Simulation summary

formula & case & method & remark & 0/-2 ionization level above the VBM of bixbyite In2O3 [eV] & -1/-2 ionization level above the VBM of bixbyite In2O3 [eV] \\
\hline
interstitial oxygen near the interface between amorphous Al2O3 and bixbyite In2O3(001) & in a-Al2O3 2.7 Å from interface 2, nearest neighbours 1 Al + 1 In + 1 O when q = +2, 2 Al + 2 In when q = -2 & DFT (r2SCAN) & one site in one model; one charge is only metastable; includes a wider rearrangement of the stack; the defect moves or rebonds away from this site; not converged with the cell's size; its depth differs with its charge; the same calculation in HSE06 missed its lab check & 1.82 & 2.00 \\